Computed values

Ru diffusion along the Σ5 (001) twist GB in fcc Rh / RPBE (remark: the same calculation in r2SCAN missed its lab check; not relaxed in its magnetic state) / solute segregation energy from the preferred site in bulk rhodium (negative for binding): -0.06 eV
Zr atom migration along the coincidence-matched Rh(111)/TiN(111) heterointerface with Ti-terminated TiN, 16:13 coincidence cell, rotation angle 13.9°, TiN strained by -0.4% and -0.4% / r²SCAN (remark: this method missed its lab check; an idealized interface; metastable, as the host can rebuild around the defect) / solute segregation energy from the preferred site in bulk rhodium (negative for binding): 0.05 eV